When SmF3 in Pnma is calculated with DFT (r2SCAN), the average self-force constant of Sm is 254 N/m and the average self-force constant of F is 108 N/m.
We ran DFT (r2SCAN) on orthorhombic Ag2HgSiSe2S2 in Fmm2, orthorhombic and found that its average self-force constant of Ag is 47 N/m, its average self-force constant of Hg is 58 N/m, its average self-force constant of Si is 245 N/m, its average self-force constant of Se is 129 N/m and its average self-force constant of S is 139 N/m.
We ran DFT (r2SCAN) on anti-rutile Ti2N and found that its average self-force constant of Ti is 232 N/m and its average self-force constant of N is 253 N/m.
When cubic ZrN is calculated with DFT (r2SCAN), the average self-force constant of Zr is 207 N/m and the average self-force constant of N is 185 N/m.
We ran DFT (r2SCAN) on Na4Ga3Si3O12Br in P-43n and found that its average self-force constant of Na is 54 N/m, its average self-force constant of Ga is 412 N/m, its average self-force constant of Si is 747 N/m, its average self-force constant of O is 326 N/m and its average self-force constant of Br is 37 N/m.
We ran DFT (r2SCAN) on monoclinic MnP4 in Cc, monoclinic and found that its average self-force constant of Mn is 335 N/m and its average self-force constant of P is 249 N/m.
We ran DFT (r2SCAN) on orthorhombic CaCTeO5 in Pbca, orthorhombic and found that its average self-force constant of Ca is 111 N/m, its average self-force constant of C is 880 N/m, its average self-force constant of Te is 437 N/m and its average self-force constant of O is 320 N/m.
We ran DFT (r2SCAN) on orthorhombic NbSbO4 in Pna2_1, orthorhombic and found that its average self-force constant of Nb is 483 N/m, its average self-force constant of Sb is 251 N/m and its average self-force constant of O is 205 N/m.
When orthorhombic ordered Sr0.75Ca0.25S in Cmmm, orthorhombic is calculated with r2SCAN+rVV10, the average self-force constant of Sr is 94 N/m, the average self-force constant of Ca is 73 N/m and the average self-force constant of S is 85 N/m.
We ran DFT (r2SCAN) on zeta′-Au5Sn and found that its average self-force constant of Au is 64 N/m and its average self-force constant of Sn is 68 N/m.
We ran DFT (r2SCAN) on Lu3Ga5O12 garnet and found that its average self-force constant of Lu is 208 N/m, its average self-force constant of Ga is 345 N/m and its average self-force constant of O is 230 N/m.
When orthorhombic ZnPt3O6 in Cmmm, orthorhombic is calculated with DFT (r2SCAN), the average self-force constant of Zn is 82 N/m, the average self-force constant of Pt is 598 N/m and the average self-force constant of O is 287 N/m.